Computed values

compound	symmetry	system	theory	remark	result
nitrogen-doped TiO₂ (anatase) with oxygen vacancies (O sites per 16 f.u.: 2 substituted, 1 empty)	-	lowest arrangement found, stress-free, space group Pm, the ideal anatase cell's axes a ≤ b, single domain at 0 K and fixed strain	DFT-LDA	the same calculation in r2SCAN+rVV10 missed its lab check	large-signal ε_r (E ∥ b, ±1 MV/cm) 45.0; induced polarization along b at 1 MV/cm (stiffer sense) 3.89 μC/cm²; stored energy density at 1 MV/cm along the b axis for the stiffer field polarity 1.94 J/cm³; induced polarization ΔP at E = 1 MV/cm in the more polarizable sense of b 3.89 μC/cm²; b-axis energy storage density (ESD) at 1 MV/cm in the softer sense 1.95 J/cm³
the asymmetric 27.8° grain boundary (2 -8 7)/(-10 4 1) (Σ13) in fluorite CoSi2	-	-	DFT (r2SCAN)	a lower structure may exist	largest interstitial void radius (void center to nearest nucleus) 2.42 Å
HfCl₄ on pristine TiN(111) with an outermost Ti layer	-	non-dissociative adsorption, θ = 1.08 nm⁻²	r2SCAN+rVV10	the program warned about an electronic state; partly dissociated, with a bond stretched by over 18%; may include a change of the slab's magnetic state; the slab's magnetism is unchecked; the slab's magnetism is probably much exaggerated; at best metastable, as a reacted form is lower in r2SCAN+rVV10	shortest bond length between an Hf atom of the adsorbate and an Ti atom of the surface 2.67 Å; shortest bond length between an Cl atom of the adsorbate and an Ti atom of the surface 2.50 Å; largest change in Hf-Cl bond length on adsorption 0.549 Å
first transition state in the aqueous cleavage of the Mo-O bond of MoO2(OH)-OMoO2OH (a cluster model of MoO3) by HO2⁻ (keeping its O-O bond)	-	3 further explicit waters, etchant at 1 mol/L, a path on which the metal first binds the new group; at this point: Mo-O forms	B3LYP-D4/C-PCM	the vibrations don't confirm a saddle	r(Mo–O_leaving) 1.874 Å; absolute value of the imaginary frequency 17 cm-1; length of the forming Mo–O bond 3.240 Å; angle of the bond being formed to the leaving-group bond 66 degrees
Sc on the Al site at the Σ5 (310)[001] symmetric tilt grain boundary of L1_2 Al₃Sc	-	solute concentration per unit boundary area: 0.95 nm⁻²	r2SCAN + Landauer transport	this method missed its lab check on pure metals' clean boundaries; may not be converged	RA_doped − RA_clean 0.13 fΩ m²; area-normalized resistance 1.92 fΩ m²; electron reflection coefficient R (mean) 52.6 %; areal Landauer conductance 0.2742 ×10¹⁵ S/m²
solid Sn(dmae)2	-	molecular crystal, space group Aea2, 2 formula units per primitive cell	r2SCAN-D4//rev-vdW-DF2	the same calculation in rev-vdW-DF2 missed its lab check on differences between like compounds	sublimation energy excluding zero-point and thermal contributions 90.7 kJ mol⁻¹; ΔH_sub(298 K) 86.1 kJ mol⁻¹; D4 vdW part of the vibrationless sublimation energy 53.7 kJ mol⁻¹
H-terminated Si(001)-(2×1) except at the reaction site	-	reaction AsH2* + H* → AsH* + H2(g) (elimination from an adsorbed fragment; the group's H leaves with the other site's H) at neighbouring atoms of two dimers in one row (Si-AsH2 and Si-H), lateral cell area of 2.36 nm²	r2SCAN+rVV10	not checked against measurements; the path's product lies well above the lowest	surface reaction energy excluding product desorption 2.02 eV
MoO₂Cl₂ on a free-standing WS₂ monolayer	-	non-dissociative adsorption, θ = 0.72 nm⁻²	RPBE-D3//r2SCAN+rVV10	not checked against measurements	E_ad (negative values indicate attraction to the surface) -0.52 eV
AlCl3 adsorbed on hydroxylated MgO(111), with 13.1 bridging OH per nm²	-	non-dissociative adsorption, θ = 1.09 nm⁻²	HSE06-D3//r2SCAN+rVV10	not checked against measurements	ΔE_ads relative to ½ Al₂Cl₆(g) -2.56 eV
4H-carborundum	-	F_C center, 4H polytype, hexagonal (h) C site, neutral, 1 unpaired electron, F relaxed off the site, 1e20 defects/cm³, averaged over directions	HSE06 (partly with r2SCAN force constants) + T-matrix and Boltzmann transport	the same calculation in r2SCAN missed its lab check; leaves out scattering by the defect's spin or reorientation; may not be converged in the phonon mesh; from a small supercell, whose images affect the defect strongly; rough, as a distortion around the defect is nearly unstable	lattice thermal conductivity at 300 K with defect scattering from the mass difference only 456 W/m-K; LTC at 300 K with the defect modelled solely by changes in interatomic force constants 164 W/m-K
bare Ru(0001)	-	O atom (bonded to O, and to Ru of the surface) of intact adsorbed O2, coverage 0.99 per nm²	r2SCAN+rVV10	at best metastable, as a reacted form is lower	bond distance R(O–O) 1.47 Å; d(O–Ru_surf) 1.95 Å; height along the surface normal, measured from the adsorbate-free slab's topmost heavy atom 1.9 Å
low-density a-InGaZnO₄ (ρ = 5.24 g/cm³)	-	O atom (bonded to 1 In, 1 Ga and 1 Zn at 1.84 to 2.18 Å), no defects, quench #2	r2SCAN with semicore states	such values missed their lab check; a learned potential made the glass	C_Q(¹⁷O) -4.36 MHz
Mn at the coherent interface of Cu(111) with two sheets of h-BN	-	most stable interstitial site, one solute atom per 0.66 nm², matched at 1:1 surface cells, rotated by 0°, BN strained by 0.7% and 0.7%	r2SCAN+rVV10	not checked against measurements; an idealized interface, with no sites tried inside the BN	energy change on moving the solute from a substitutional site in bulk Cu to the segregation site 1.43 eV
complex of CrH(O)₂Cl with AlH₂Cl formed when CrO₂Cl₂ and AlH₃ exchange ligands in the gas phase	-	singlet state	r2SCAN-D4//ωB97X-D3(BJ)	not checked against measurements	enthalpy at 298 K with respect to the infinitely separated reactants -192.0 kJ mol⁻¹
dinickel silicide (Ni₂Si)	Pnma	-	rev-vdW-DF2	-	highest phonon wavenumber, LO-TO splitting not included 396 cm-1; zero-point vibrational energy (ZPVE) 0.043 eV atom⁻¹; vibrational contribution to the molar entropy at 298 K, per mole of formula units 79.2 J/(mol K)
intermediate in the aqueous oxidation of the Si-H bond of Si-H on the dimer of a nine-atom cage cut from Si(100) and capped with H (a cluster model of silicon) by HO2⁻	-	3 further explicit waters, etchant at 1 mol/L, multistep oxidation; at this point: adduct	ωB97M-V/SMD//B3LYP-D4	-	Wiberg bond order between the central Si and the leaving H 0.89; IAO charge on the central Si atom 0.41 e; intrinsic atomic orbital (IAO) charge of the departing hydrogen -0.15 e; Si-O Wiberg bond order (new bond) 0.38
the reaction SiH3Cl* → SiH3* + Cl* on Si-terminated C54-TiSi2(111) precovered with 10.3 Cl per nm²	-	1.36 nm² cell	optB88-vdW//rev-vdW-DF2	the same calculation in rev-vdW-DF2 missed its lab check on clean surfaces' barriers; the surface itself rearranges; the layer rearranges into a lower form than its reference; the layer has a lower arrangement that the search missed; the barrier may be too high, as the path starts above the reactants' lowest state; counts from the reactant's rearranged layer; the top may be too high, as its layer is in a higher form than the reactant's; may include a further rebuilding of the surface	barrier height from the adsorbed reactant to the transition state 2.60 eV; transition-state energy relative to the separately adsorbed products 1.74 eV
bare Mo(110) surface versus an amorphous Si₃N₄ surface with 4.3 NH₂ per nm² and 4.3 NH per nm²	-	initial uptake of tricarbonyl(cycloheptatriene)molybdenum with no inhibitor, at 10 Pa precursor	transition-state theory on rev-vdW-DF2//r2SCAN+rVV10 (no better than guessing on published processes)	this method missed its lab check on sticking probabilities; first steps on ideal surfaces, not a film's selectivity; one patch of a glass that a learned potential made; the slab has a lower form; this approach missed its lab check on selectivity; uptake on Mo(110) may be too high	log10 uptake rate on Mo(110) minus log10 uptake rate on Si₃N₄ at 150 °C 15.4; log10 uptake rate on Mo(110) minus log10 uptake rate on Si₃N₄ at 250 °C 13.5; log10 uptake rate on Mo(110) minus log10 uptake rate on Si₃N₄ at 350 °C 12.2
bare Cu(111)	-	reaction Ru(tmm)(CO)3 → Ru(tmm)(CO)2* + CO* (Ru(tmm)(CO)3 = tricarbonyl(trimethylenemethane)ruthenium) at a full inhibitor layer of benzotriazole (bound by benzotriazole → C6H4N3* + ½ H2; 4.7 per nm²), 1.48 nm² cell, gas at 10 Pa	transition-state theory on optB88-vdW//r2SCAN+rVV10	not checked against measurements; a surface atom is drawn up, over an unknown barrier; from a constrained structure, not a true saddle; with estimated vibrations	Arrhenius activation energy referenced to the adsorbed state at 250 °C 2.68 eV; log10 of the surface reaction rate constant relative to the adsorbed state, k in s⁻¹, T = 250 °C -12.8; log10 of the reactive sticking coefficient at 250 °C -26.1
gaseous RhMeF2	-	name: difluoro(methyl)rhodium	binary-encounter-Bethe (BEB) theory on Hartree-Fock orbitals with an ωB97M-V threshold	not checked against measurements; Hartree-Fock's electronic state may differ from DFT's	total EI cross section (12 eV) 0.140 Å²; total EI cross section (15 eV) 0.452 Å²; total EI cross section (20 eV) 1.90 Å²; total EI cross section (30 eV) 4.75 Å²; total EI cross section (50 eV) 7.60 Å²; total EI cross section (70 eV) 8.64 Å²
product complex of the gas-phase reaction WCl5 + Si(OCH3)(OSiH3)3 → W(OSi(OSiH3)3)Cl4 + CH3Cl	-	doublet; second reactant: a molecular model of a methoxy group; surface modeled: silica	ωB97X-D3(BJ)	-	d(C–Cl) for the bond formed by the reaction 1.78 Å; C–Cl Mayer BO (bond made in the reaction) 0.92
wet-chemical oxidation of the germanium–silicon bond in GeH₂(OH)–SiH₃ (SiGe cluster model) by aqueous peracetic acid	-	3 extra explicit H2O, [etchant] = 1 M, multistep oxidation pathway	ωB97M-V/C-PCM//B3LYP-D4	this method missed its lab check; the change with temperature is unreliable; ωB97M-V's barriers for Ge and SiGe are far above those from measured etch rates	log10 of the Eyring rate constant per bond (s⁻¹) at 80 °C and 1 M etchant -0.8
B2 RhGa	-	r2SCAN-optimized geometry	HSE06 + Boltzmann transport with a constant mean free path	the same calculation in r2SCAN missed its lab check; the mean Hall coefficient's sign depends on the scattering that is assumed	ordinary low-field Hall coefficient R_H at 295 K (negative for electrons) -2.42 ×10⁻¹⁰ m³/C
wurtzite GaN	P63mc	vacancy of Ga next to a vacancy of N, net spin 2 μB at charge +2 and 1 μB at charge +1	hybrid DFT (HSE06)	the carrier changes its orbital on the way; such barriers missed their lab check, and real ones can be far lower	activation barrier for capture of an electron at charge +2, Marcus model 1.67 eV; ΔE_b for hole capture, q = +1 (classical, from potential energy curves along the configuration coordinate) 0.08 eV; Marcus barrier for hole capture in charge state +1 0.03 eV